Simulation summary

InGaZnO4 (amorphous, quench rate = 3 K/ps), O atom (neighbours Ga at 1.79 Å (which has 3 O), In at 2.08 Å (5 O), In at 2.13 Å (6 O); 3.31 Å from the defect) at an O vacancy holding one H (charge 0; as H on metal; the missing O was bonded to 1 In, 1 Ga and 2 Zn; nearest metals Ga at 2.0 Å, In at 2.1 Å, Zn at 2.1 Å, Ga at 2.9 Å and Zn at 3.3 Å); HSE06 on r2SCAN geometries (remark: a learned potential made the glass; this form is never the stable one in HSE06); net s spin on the atom (in its PAW sphere) 0.004 electrons; net p spin on the atom (in its PAW sphere) 0.047 electrons
amorphous oxide with a metal composition of In:Ga:Zn = 1:2:1, O atom (neighbours Ga at 1.92 Å (which has 4 O), Ga at 1.94 Å (4 O), In at 2.34 Å (5 O), In at 2.38 Å (6 O); 3.14 Å from the defect) at an O vacancy with two H 2.4 and 2.7 Å away (charge +1; as H2; the missing O was bonded to 1 In, 1 Ga and 1 Zn; the metals nearest to the vacant site are Ga at 2.0 Å, Zn at 2.0 Å, In at 2.9 Å, Ga at 3.1 Å and Ga at 3.2 Å); HSE06 on r2SCAN geometries (remark: a learned potential made the glass; this form is never the stable one in HSE06); net s spin on the atom (in its PAW sphere) 0.004 electrons; net p spin on the atom (in its PAW sphere) 0.045 electrons
amorphous oxide with a metal composition of In:Ga:Zn = 2:3:1, In atom (neighbours O at 2.10, 2.13, 2.16, 2.21, 2.23 and 2.36 Å; nearest metal Ga at 3.03 Å; 4.51 Å from the defect) at an O vacancy with one H 3.0 Å away (charge 0; as H on metal; the missing O was bonded to 2 Ga and 1 Zn; the metals nearest to the vacant site are Zn at 2.1 Å, In at 2.1 Å, In at 2.5 Å, Ga at 3.2 Å and Ga at 3.6 Å); LAK on r2SCAN geometries (remark: a learned potential made the glass; this form is never the stable one in HSE06); net s spin on the atom (in its PAW sphere) 0.003 electrons; net p spin on the atom (in its PAW sphere) 0.001 electrons; net d spin on the atom (in its PAW sphere) 0.000 electrons